Crystal; Symmetry; Method; Remark; Result
BiSbWO₆; Cm; DFT-PBEsol; doubtful; hole effective mass (harmonic mean over directions) 3.588 m0
PtBaO₃; C2/m; DFT-PBEsol; doubtful; hole effective mass (harmonic mean over directions) 1.981 m0
PtSn₃S₈; P3̄m1; r2SCAN+D3(BJ)-ATM+SOC; -; "hole effective mass (harmonic mean over directions) 0.673 m0; mixing enthalpy with respect to P3̄m1 SnS₂ and P3̄m1 PtS₂ -14.54 meV per atom"
SnPb₄Se₂Te₃; I4mm; DFT-r2SCAN; -; hole effective mass (harmonic mean over directions) 0.161 m0
ordered Cd₀.₈Zn₀.₂S; Imm2; DFT-PBEsol; -; "hole effective mass (harmonic mean over directions) 0.313 m0; Hill shear modulus 19.92 GPa; Young's modulus (Voigt–Reuss–Hill average) 54.17 GPa; VRH Poisson's ratio 0.360; speed of sound (longitudinal, polycrystalline) 4.372 km s⁻¹"
In₂Y₄O₉; Cm; DFT-PBEsol; doubtful; hole effective mass (harmonic mean over directions) 2.127 m0
TlHg₂CsTe₂Se₂; C2; DFT-r2SCAN; doubtful: two programs disagree under PBEsol; hole effective mass (harmonic mean over directions) 1.778 m0
La3Li3Bi2Sb2; I-4; DFT-r2SCAN; -; "hole effective mass (harmonic mean over directions) 0.410 m0; mixing enthalpy with respect to I4̄3d La₃Li₃Bi₄ and I4̄3d La₃Li₃Sb₄ 1.925 meV per atom"